Simulation summary

Compound & Symmetry & Case & Functional & Mean electron effective mass [m_e] & observed \\
\hline
rock-salt CaO & Fm-3m & - & rVV10 & 0.57 & CaO (phase not stated): electron mass = 0.5 m_e (700 K, Hall mobility) \\
C5FeO5 & C2/c & at 1.5 GPa & r2SCAN+rVV10 & 3.48 & - \\